{"compound": "alpha-Al2O3", "space_group": "R-3c", "system": "In at the Al position, charge -1, spin 1/2, about C3 symmetry, nucleus: Al with 6 O at 1.82 to 1.99 Å, 3.74 Å from the atom with the most spin, mean of 3 alike", "method": "r²SCAN on HSE06 geometries", "remark": "this charge is never the stable one; the isotropic part lacks core polarization", "a_iso(²⁷Al) [MHz]": 6.70, "axial part b of the aluminum-27 hyperfine interaction (A∥ = A_iso + 2b) [MHz]": 0.21}